Calculated properties

Ni₃InSnSe₂ (space group R3̄m, No. 166), neutral Sn-on-Ni antisite defect (Sn_Ni), 28-atom simulation cell, with respect to the elemental phases / r2SCAN-L (remark: doubtful: it includes the strain energy of another functional's geometry) / formation enthalpy 2.62 eV
In6GaAs6Sb (space group P1), neutral As interstitial, 28-atom cell, from the pure elements / SevenNet-l3i5 (machine-learned potential) / formation enthalpy 2.17 eV
Sr2Zn7In (space group P-4m2), neutral Zn vacancy (site 1 of 5), 30-atom cell, from the pure elements / PBEsol / formation enthalpy 0.98 eV
MgZrRhCu (space group F4̄3m, No. 216), neutral Cu-on-Mg antisite defect (Cu_Mg), 32-atom simulation cell, with respect to the elemental phases / PET-OMat-S (machine-learned potential) / formation enthalpy 0.74 eV
Nb₂AsP (space group P1, No. 1), neutral Nb vacancy (V_Nb) (site 1 of 4), 24-atom simulation cell, with respect to the elemental phases / r2SCAN / formation enthalpy 4.19 eV
RbKPdBr4 (space group Pmmm), neutral Pd vacancy, 28-atom cell, from the pure elements / PBEsol / formation enthalpy 2.69 eV
Sc₂Fe₃Ir (space group R3̄m, No. 166), neutral Sc-on-Ir antisite defect (Sc_Ir), 24-atom simulation cell, with respect to the elemental phases / PBEsol / formation enthalpy 2.49 eV
BaHfS₃ (space group Cmcm, No. 63), neutral interstitial Hf (Hfᵢ), 30-atom simulation cell, with respect to the elemental phases / r2SCAN / formation enthalpy 0.10 eV
Nb₄InC₂O (space group P6̄m2, No. 187), neutral Nb vacancy (V_Nb) (6-fold site), 32-atom simulation cell, with respect to the elemental phases / r2SCAN / formation enthalpy 0.67 eV
InAl₄N₅ (space group Imm2, No. 44), neutral Al vacancy (V_Al) (site 1 of 2), 50-atom simulation cell, with respect to the elemental phases / r2SCAN / formation enthalpy 9.49 eV
KP₂BiSe₆ (space group P2₁, No. 4), neutral Bi-on-Se antisite defect (Bi_Se) (site 5 of 6), 40-atom simulation cell, with respect to the elemental phases / LDA (remark: doubtful: it includes the strain energy of another functional's geometry) / formation enthalpy 1.26 eV
RuAl₁₂ (space group Im3̄, No. 204), neutral interstitial C atom (Cᵢ), 26-atom supercell, Al-rich conditions / r2SCAN / formation enthalpy 1.72 eV
SrAuAs (space group P6₃/mmc, No. 194), neutral As vacancy (V_As), 24-atom simulation cell, with respect to the elemental phases / r2SCAN+D4 (remark: doubtful) / formation enthalpy 2.78 eV
Hf2Zr2Co2In5 (space group P2/m), neutral Co-on-Zr antisite, 33-atom cell, from the pure elements / HSE06 (remark: doubtful: it includes the strain energy of another functional's geometry) / formation enthalpy -0.14 eV
Fe₁₅Co (space group Pm3̄m, No. 221), neutral Fe vacancy (V_Fe) (site 1 of 4), 32-atom supercell, Co-rich conditions / SOGGA (remark: doubtful: it includes the strain energy of another functional's geometry) / formation enthalpy 2.48 eV
Ru₃CoAl₄ (space group P4/mmm, No. 123), neutral Al vacancy (V_Al) (8-fold site), 32-atom simulation cell, with respect to the elemental phases / r2SCAN+SOC / formation enthalpy 4.69 eV